Calculated properties

V15Ru [#221] was studied in PBEsol, where its density of states within about 0.4 eV of the Fermi level equals 1.433 states/eV per atom.